Calculated properties

- ruthenium aluminide [Pm-3m], Mg_Ru at the (112) APB, 1/2[11-1] translation, with the structure then moved off ideal parallel to the fault plane: PBEsol on r²SCAN geometries (remark: not checked against measurements) segregation energy (on the site nearest the fault plane, negative if bound) -0.351 eV
- bixbyite In2O3 [Ia-3], Fe on In's site, S6-symmetric In site, charge +2, 3 unpaired electrons, no free-carrier scattering, 1e20 defects/cm³: PBEsol (partly with r²SCAN force constants) + T-matrix and Boltzmann transport (remark: the same calculation in r2SCAN missed its lab check on dopants that give free carriers; the defect's scattering is probably a little low; leaves out scattering by the defect's spin or reorientation; the change in the bonds probably reaches beyond the atoms calculated) lattice thermal conductivity at 200 K 18.1 W/(m K), lattice thermal conductivity at 400 K 8.40 W/(m K), lattice thermal conductivity at 600 K 5.73 W/(m K)
- H_i in a-In-Ga-O (In:Ga = 1:2), q = -1, d(H–Ga) = 1.57 Å, d_min(H···O) = 2.39 Å: r²SCAN (remark: a learned potential made the glass; this method's wavenumbers just missed their lab check) highest harmonic wavenumber of H 1912 cm-1, Bader charge of H -0.45 e
- amorphous multicomponent oxide with In, Ga and Zn cations in a mole ratio of 10:1:1, O atom (bonded to 3 In; 3.08 Å from the defect) at an O vacancy (charge 0; the missing O was bonded to 3 In; nearest metals In at 1.8 Å, In at 1.8 Å, In at 3.0 Å, In at 3.2 Å and In at 3.5 Å): HSE06 on r²SCAN geometries (remark: such values missed their lab check; a learned potential made the glass) quadrupole coupling C_Q of ¹⁷O 5.38 MHz
- hydroxylated (-111) surface of monoclinic HfO2, bearing 2.3 terminal and 2.3 bridging OH groups per square nanometre, reaction O-H* + O-Hf(OH)3* → (O)2Hf(OH)2* + H2O (condensation; following O-H* + HfCl4 → O-HfCl3* + HCl and then O-HfCl3* + H2O → O-HfCl2(OH)* + HCl and then O-HfCl2(OH)* + H2O → O-HfCl(OH)2* + HCl and then O-HfCl(OH)2* + H2O → O-Hf(OH)3* + HCl; the grafted Hf is bonded to two O and one OH of the surface), 1.31 nm² supercell: rev-vdW-DF2//r²SCAN+rVV10 (remark: not checked against measurements) reaction energy (to the separated products) 1.72 eV, reaction energy (to the adsorbed products, before desorption) 0.65 eV, desorption energy of the gaseous product 1.07 eV
- elementary step cyclo[CCCH2CH2CCHCH2CH2]* → cyclo[CCCH2CH2CHCCH2CH]* + H* on the Ir(211) surface: harmonic transition-state theory on rev-vdW-DF2 (remark: this method missed its lab check on barriers) log10 of the forward rate constant in s⁻¹ (200 °C) 6.5, log10 of the forward rate constant in s⁻¹ (300 °C) 7.6, log10 of the forward rate constant in s⁻¹ (400 °C) 8.5, log10 of the backward rate constant in s⁻¹ (300 °C, per site at unit coverages) 4.2
- gas-phase protolysis Ru(C2H5)Cp(CO)2 + N2H4 → Ru(NH2NH)Cp(CO)2 + C2H6: ωB97X-D3(BJ) Ru-C distance (reacting bond in the first reactant) 2.13 Å, Ru-C Mayer bond order (reacting bond in the first reactant) 0.91, Hirshfeld charge on the Ru in the first reactant 0.33 e, H-N distance (reacting bond in the second reactant) 1.02 Å, H-N Mayer bond order (reacting bond in the second reactant) 0.99
- decomposition of CH2CCHC* to CH2CCC* and H* on the Sc/Si-terminated (010) surface of ScSi indexed with c < a < b: RPBE//rev-vdW-DF2 activation barrier from the adsorbed reactant 1.27 eV
- the aqueous cleavage of the Si-O bond of Si(OSiH3)2F-OSiH3 (a cluster model of SiO2) by HF2⁻, 3 further explicit waters, etchant at 1 mol/L, a second alternative to the lowest path found, associative path: DLPNO-CCSD(T)/CBS//B3LYP-D4 plus ωB97M-V/SMD solvation (remark: this method missed its lab check) Gibbs energy barrier at 25 °C (largest rise from the reactants or any minimum reached first) 56.2 kJ/mol
- the gas-phase reaction TiCl3(dmp) → TiCl3 + dmp, dmp: 3-dimethylaminopropyl: a collision-limit estimate on ωB97M(2)//PBE0-D3(BJ) (remark: not checked against measurements) log10 of an upper bound on the high-pressure rate constant in s⁻¹ (200 °C) -10.2, log10 of an upper bound on the high-pressure rate constant in s⁻¹ (300 °C) -4.8, log10 of an upper bound on the high-pressure rate constant in s⁻¹ (400 °C) -1.0
- a-GaZnO (Ga:Zn = 1:2), Ga atom (bonded to 4 O; 3.57 Å from the defect) at an O vacancy (charge 0; the missing O was bonded to 1 Ga and 2 Zn; nearest metals Ga at 1.5 Å, Zn at 1.6 Å, Zn at 2.0 Å, Ga at 3.1 Å and Zn at 3.6 Å): HSE06 on r²SCAN geometries (remark: such values missed their lab check; a learned potential made the glass) quadrupole coupling C_Q of ⁷¹Ga 12.7 MHz
- a shorted capacitor of polar (Pca21) Hf0.5Zr0.5O2 (001) between W(110) electrodes, 8 cation planes thick, ordered alloy, bcc W strained to fit the film, abrupt single-domain model, polarization counted from cubic fluorite, with 1/6 O added for each outermost cation at its top interface, polarized away from the top interface: PBEsol on r²SCAN+rVV10 geometries (remark: not checked against measurements) shift of the top interface's electron barrier from the stoichiometric interface's -0.02 eV